Calculated properties

r²SCAN with the gap of HSE06, with independent particles run on Gd3Sb5O12 (space group I-43m) finished: film extinction coefficient at 193 nm = 0.95, n (film, λ = 193 nm) = 2.32
r²SCAN, with independent particles run on orthorhombic Pd2LaSi (space group #63) finished: film extinction coefficient at 193 nm = 1.67, n (film, λ = 193 nm) = 1.40, film thickness required to reach an optical density of 3 at 193 nm = 66 nm